Q: What does DFT-HSE06 give for the (001) surface plane of VOF (space group P41212) (9.1 Å thick)?
A: The mean distance to the nearest neighbour is 1.891 Å, the distance between the film's outermost nuclei is 7.739 Å and the shortest distance between two atoms is 1.790 Å.

Q: What does DFT-r2SCAN give for the (010) surface plane of ordered Hf0.5Ti0.5Ni (space group P21/m) (4.0 Å thick)?
A: The mean distance to the nearest neighbour is 2.357 Å, the distance between the film's outermost nuclei is 1.890 Å and the shortest distance between two atoms is 2.297 Å.

Task: estimate the DFT-r2SCAN result for the (110) surface plane of TaNb2W3 (space group P4/mmm) (9.1 Å thick).
Answer: mean distance to the nearest neighbour 2.735 Å, distance between the film's outermost nuclei 6.827 Å and shortest distance between two atoms 2.709 Å

Task: estimate the DFT-PBEsol result for a (010) film of Sr2ScSbO6 (about 11 Å thick, with Se for the outermost O).
Answer: mean distance to the nearest neighbour 2.146 Å, height between the outermost atoms 12.43 Å and distance from a replaced site to the nearest atom of the rest of the film 2.432 Å

Q: What does DFT-r2SCAN give for the (100) surface plane of LaPtGa2 (space group Cmcm) (8.7 Å thick)?
A: The mean distance to the nearest neighbour is 2.645 Å, the distance between the film's outermost nuclei is 6.842 Å and the shortest distance between two atoms is 2.460 Å.

Task: estimate the DFT-PBEsol result for the (11-20) surface plane of PtSeTe (space group P3m1) (7.9 Å thick).
Answer: mean distance to the nearest neighbour 2.510 Å, distance between the film's outermost nuclei 5.954 Å and shortest distance between two atoms 2.420 Å

Task: estimate the DFT-r2SCAN result for the (10-10) surface plane of ScTiIr (space group P-62m) (15.0 Å thick).
Answer: mean distance to the nearest neighbour 2.567 Å, distance between the film's outermost nuclei 14.11 Å and shortest distance between two atoms 2.331 Å

Q: What does DFT-r2SCAN give for the (110) surface plane of Ca2MgAu (space group P4/mmm) (5.1 Å thick)?
A: The mean distance to the nearest neighbour is 3.000 Å, the distance between the film's outermost nuclei is 2.783 Å and the shortest distance between two atoms is 2.943 Å.

Q: What does DFT-r2SCAN give for the (100) surface plane of Si2CGe (space group C2) (17.2 Å thick)?
A: The mean distance to the nearest neighbour is 2.007 Å, the distance between the film's outermost nuclei is 16.59 Å and the shortest distance between two atoms is 1.790 Å.

Task: estimate the DFT-r2SCAN result for the (10-10) surface plane of V2FePt6 (space group P-62m) (12.7 Å thick) (remark: not the ground state).
Answer: mean distance to the nearest neighbour 2.613 Å, distance between the film's outermost nuclei 11.14 Å and shortest distance between two atoms 2.543 Å

Task: estimate the DFT-r2SCAN result for the (010) surface plane of Ti6WAl5 (space group Cmmm) (12.3 Å thick).
Answer: mean distance to the nearest neighbour 2.744 Å, distance between the film's outermost nuclei 10.36 Å and shortest distance between two atoms 2.684 Å

Q: What does DFT-r2SCAN give for the (11-20) surface plane of Ti4GaC2Se (space group P-6m2) (7.8 Å thick)?
A: The mean distance to the nearest neighbour is 2.199 Å, the distance between the film's outermost nuclei is 7.663 Å and the shortest distance between two atoms is 2.029 Å.

Q: What does DFT-PBEsol give for the (100) surface plane of ScNbPt2Sn2 (space group Pmn21) (4.4 Å thick)?
A: The mean distance to the nearest neighbour is 2.584 Å, the distance between the film's outermost nuclei is 2.650 Å and the shortest distance between two atoms is 2.470 Å.

Task: estimate the DFT-r2SCAN result for the (110) surface of Pd5Ag3 (space group Fmmm) (6.8 Å film).
Answer: mean distance to the nearest neighbour 2.746 Å, distance between the film's outermost nuclei 4.722 Å and shortest distance between two atoms 2.721 Å

Task: estimate the DFT-r2SCAN result for the (110) surface plane of ScV4Ru5 (space group P4/mmm) (4.2 Å thick).
Answer: mean distance to the nearest neighbour 2.421 Å, distance between the film's outermost nuclei 2.480 Å and shortest distance between two atoms 2.330 Å

Task: estimate the DFT-HSE06 result for the (100) surface of Ca2HfO4 (space group Pbam) (8.5 Å film).
Answer: mean distance to the nearest neighbour 2.121 Å, distance between the film's outermost nuclei 8.024 Å and shortest distance between two atoms 1.958 Å

Task: estimate the DFT-PBEsol result for the (11-20) surface plane of Co2Ni2InSb (space group P-6m2) (8.5 Å thick) (remark: not the ground state).
Answer: mean distance to the nearest neighbour 2.495 Å, distance between the film's outermost nuclei 7.362 Å and shortest distance between two atoms 2.426 Å

Task: estimate the DFT-r2SCAN result for the (10-10) surface plane of Ta2Nb (space group P-3m1) (16.1 Å thick).
Answer: mean distance to the nearest neighbour 2.776 Å, distance between the film's outermost nuclei 14.47 Å and shortest distance between two atoms 2.682 Å

Q: What does DFT-r2SCAN give for the (10-10) surface of Ba2Cu6P3 (space group P-62m) (20.0 Å film) (remark: doubtful: the cells may differ in a second way, such as a distortion that only some of them made, so their differences needn't come from the stated change)?
A: The mean distance to the nearest neighbour is 2.457 Å, the distance between the film's outermost nuclei is 17.55 Å and the shortest distance between two atoms is 2.218 Å.

Task: estimate the DFT-PBEsol result for a (110) film of Pd8In (about 12 Å thick ({100} on the underlying cubic axes), with Cu for the outermost Pd).
Answer: mean distance to the nearest neighbour 2.628 Å, height between the outermost atoms 9.437 Å and distance from a replaced site to the nearest atom of the rest of the film 2.547 Å

Q: What does DFT-HSE06 give for the (110) surface plane of monoclinic HfO2 (space group P21/c) (3.6 Å thick)?
A: The mean distance to the nearest neighbour is 1.980 Å, the distance between the film's outermost nuclei is 2.112 Å and the shortest distance between two atoms is 1.903 Å.

Task: estimate the DFT-HSE06 result for the (110) surface plane of CaY2Se4 (space group Imma) (8.7 Å thick).
Answer: mean distance to the nearest neighbour 2.815 Å, distance between the film's outermost nuclei 7.064 Å and shortest distance between two atoms 2.764 Å

Q: What does DFT-PBEsol give for the (100) surface plane of FePtNi2 (space group I4/mmm) (3.6 Å thick)?
A: The mean distance to the nearest neighbour is 2.426 Å, the distance between the film's outermost nuclei is 1.819 Å and the shortest distance between two atoms is 2.405 Å.

Q: What does DFT-HSE06 give for the (010) surface plane of ordered Hg0.5Zn0.5S (space group Pmc21) (20.7 Å thick)?
A: The mean distance to the nearest neighbour is 2.394 Å, the distance between the film's outermost nuclei is 18.71 Å and the shortest distance between two atoms is 2.348 Å.